{"compound": "RbAgAsCl6", "space_group": "C2", "method": "r2SCAN+SOC", "formation energy per atom [eV/atom]": -1.00}
{"compound": "W2CoRu5", "space_group": "I4/mmm", "method": "HISS", "computed E_gap [eV]": 0.00}
{"compound": "K2Bi2O5", "space_group": "P1", "method": "r²SCAN", "average volume per atom [Å³/atom]": 19.5}
{"compound": "zincblende ZnO", "system": "+3% [001] uniaxial strain", "method": "HSE12s", "computed Eg (direct) [eV]": 2.766, "expt.": "unstrained ZnO (zinc blende, F-43m): band gap = 3.27 eV"}
{"compound": "TaIrZn", "space_group": "Imm2", "method": "r²SCAN", "density ρ [g/cm3]": 16.07, "⟨dNN⟩ [Å]": 2.695, "lattice parameter along the a axis [Å]": 2.845, "b-axis length [Å]": 3.897, "lattice constant c [Å]": 8.174, "avg. NN distance at the Zn site (12 neighbors) [Å]": 2.773}
{"compound": "Ca4Cd", "space_group": "I4/m", "method": "r²SCAN", "lowest optical phonon frequency at Γ (imaginary shown as negative) [1/cm]": 82.99}
{"compound": "HfSi3C4", "space_group": "R3m", "method": "r²SCAN", "remark": "without LO-TO splitting", "highest optical phonon frequency at Γ [1/cm]": 889}
{"compound": "Ti2PtCuAl2", "space_group": "P-6m2", "method": "TM", "DOS within ~0.2 eV of EF [states/eV per atom]": 0.842}
{"compound": "ordered NbGa0.5Al1.5", "space_group": "R-3m", "system": "pressure: 3 GPa", "method": "r²SCAN", "computed E_gap [eV]": 0.00}
{"compound": "MgO2", "space_group": "Pa-3", "method": "GGA-PBEsol", "average volume per atom [Å³/atom]": 9.5}
{"compound": "CrCoNi3", "space_group": "Cm", "method": "HSE12s", "magnetic moment [μB/atom]": 1.88}
{"compound": "ZrTa2GaC2", "space_group": "P63mc", "method": "HSE", "remark": "doubtful: it includes the strain energy of another functional's geometry", "formation energy per atom [eV/atom]": -0.79}